First-principles data

Formula; Case; Method; Remark; Mean ICOHP of the intact back bonds to Ir before the modification (surface Ir bonded to 1 N of the added atoms) [eV]; Mean ICOHP of the intact back bonds to Ir after the modification (surface Ir bonded to 1 N of the added atoms) [eV]
initially bare Ir(100), after adsorbing 0.9 N per nm²; 1.18 nm² cell; r2SCAN+rVV10; from a provisional projection; -1.62; -1.42